First-principles data

Calculations on the clean RuO2(110) surface with an adsorbed Sb_5 cluster (most stable flat-lying geometry) with PBEsol (remark: the slab's magnetism may be an artefact) yield a d_min(Sb-Sb) in the cluster of 2.95 Å, a shortest interatomic distance to O in the surface of 2.04 Å, a Σq_Bader over the cluster atoms of 3.20 e, a net Hirshfeld spin moment of the cluster of 0.0 Bohr magnetons and a cluster–substrate binding energy excluding the relaxation of the detached cluster (positive = bound) of 11.64 eV.
Calculations on Sb_2 on Si(100)-(2×1) fully terminated by H at one H per dimer atom (most stable isomer not lying flat on the surface) with r²SCAN+rVV10 yield a d_min(Sb-Sb) in the cluster of 2.48 Å, a shortest interatomic distance to H in the surface of 3.07 Å, a Σq_Bader over the cluster atoms of 0.03 e, a net Hirshfeld spin moment of the cluster of 0.0 Bohr magnetons and a cluster–substrate binding energy excluding the relaxation of the detached cluster (positive = bound) of 0.27 eV.
With r²SCAN+rVV10, we obtain for ZnO(10-10)-supported Sb_5 (clean surface, wurtzite phase) (most stable flat-lying geometry) (remark: the flat form isn't level) a d_min(Sb-Sb) in the cluster of 2.76 Å, a shortest interatomic distance to O in the surface of 2.09 Å, a Σq_Bader over the cluster atoms of 0.67 e, a net Hirshfeld spin moment of the cluster of 0.6 Bohr magnetons and a cluster–substrate binding energy excluding the relaxation of the detached cluster (positive = bound) of 4.27 eV.